{"formula": "Ti2V4O9", "sg": "No. 165", "xc": "DFT (r2SCAN)", "modulus of rigidity [GPa]": 95, "elastic modulus [GPa]": 248}
{"formula": "AgZnInSe3", "sg": "No. 122", "xc": "r²SCAN+rVV10", "modulus of rigidity [GPa]": 17, "elastic modulus [GPa]": 46}
{"formula": "Be2TeSe", "sg": "No. 122", "xc": "DFT (r2SCAN)", "modulus of rigidity [GPa]": 49, "elastic modulus [GPa]": 119}
{"formula": "Hf6NiSb2", "sg": "P-62m", "xc": "r²SCAN+rVV10", "modulus of rigidity [GPa]": 81, "elastic modulus [GPa]": 203}
{"formula": "D8m pentatungsten trisilicide", "xc": "DFT (LDA)", "modulus of rigidity [GPa]": 134, "elastic modulus [GPa]": 349}
{"formula": "NdDyTe2", "sg": "No. 166", "xc": "r²SCAN+rVV10", "modulus of rigidity [GPa]": 26, "elastic modulus [GPa]": 70}
{"formula": "I-copper tungsten sulfide", "xc": "r²SCAN+rVV10", "modulus of rigidity [GPa]": 22, "elastic modulus [GPa]": 53}
{"formula": "CuHg2GaS4", "sg": "I-4", "xc": "r²SCAN+rVV10", "modulus of rigidity [GPa]": 23, "elastic modulus [GPa]": 62}
{"formula": "perovskite strontium chromite", "xc": "DFT (r2SCAN)", "modulus of rigidity [GPa]": 114, "elastic modulus [GPa]": 286}
{"formula": "ZnInPSe", "sg": "No. 160", "xc": "r²SCAN+rVV10", "modulus of rigidity [GPa]": 30, "elastic modulus [GPa]": 79}
{"formula": "Sc6Al2N", "sg": "No. 225", "xc": "DFT (r2SCAN)", "modulus of rigidity [GPa]": 55, "elastic modulus [GPa]": 134}
{"formula": "brownmillerite Sr2In2O5", "sg": "Ima2", "xc": "DFT (r2SCAN)", "modulus of rigidity [GPa]": 46, "elastic modulus [GPa]": 121}
{"formula": "Y2ScS3", "sg": "P-3m1", "xc": "DFT (r2SCAN)", "modulus of rigidity [GPa]": 51, "elastic modulus [GPa]": 131}
{"formula": "Ta2SeS2", "sg": "No. 11", "xc": "DFT (r2SCAN)", "modulus of rigidity [GPa]": 51, "elastic modulus [GPa]": 128}
{"formula": "HfTiC2", "sg": "No. 166", "xc": "r²SCAN+rVV10", "modulus of rigidity [GPa]": 192, "elastic modulus [GPa]": 460}
{"formula": "skutterudite rhodium triantimonide", "xc": "r²SCAN+rVV10", "modulus of rigidity [GPa]": 61, "elastic modulus [GPa]": 152}